First-principles data

HfO2 [Pca21], vacancy of O next to a vacancy of O, in its lowest form at each charge by HSE06 (remark: the pair may not be bound; not checked against measurements) -> E(2+/1+) - E_VBM 3.74 eV, shift per unit pressure of the (+2/+1) defect level measured from the valence band edge, ET − EV -13 meV/GPa, d[EC − ε(+2/+1)]/dP 22 meV/GPa